A neutral As-site vacancy (site 1 of 6) in ordered GaP<sub>0.25</sub>As<sub>0.75</sub> in P3m1 (48-atom cell) was studied in GGA-PBEsol (remark: doubtful), where its total spin moment per cell equals 0.249 Bohr magnetons and its highest spin magnetic moment among all atomic sites equals 0.026 Bohr magnetons.
Sn substituting for Bi (site 1 of 4) in BiBr in P-1 (1 in 16) was studied in PBEsol+D3(BJ) (remark: doubtful: it relaxed to a cell whose proportions differ from the given one's by over 8%), where its total spin moment per cell equals 0.994 Bohr magnetons and its highest spin magnetic moment among all atomic sites equals 0.282 Bohr magnetons.